Crystal	System	Method	Remark	Result
acetic acid adsorbed on fluorinated bixbyite Y2O3(111), with 9.3 F per nm²	not dissociated, surface concentration 0.52E14 cm-2	HSE06-D3//r2SCAN+rVV10	not checked against measurements; one of several forms of this termination; at best metastable, as a reacted form is lower in r2SCAN+rVV10	ΔE_ads (negative means binding) -1.18 eV
hydroxylated (101) surface of α-cristobalite SiO2, 4.9 OH nm⁻², all single silanols	reaction O-SnCl* + Sb(SiMe3)3 → O-Sn(Sb(SiMe3)2)* + SiMe3Cl (ligand swap with a co-reactant; following O-H* + SnCl2 → O-SnCl* + HCl; the grafted Sn is bonded to one O and one OH of the surface), cell cross-section 1.63 nm² parallel to the surface	ωB97M-V//r2SCAN+rVV10	not checked against measurements	Ea from the adsorbed state 1.34 eV; TS energy vs. separated reactants 0.17 eV; Ea,rev (from adsorbed products) 0.86 eV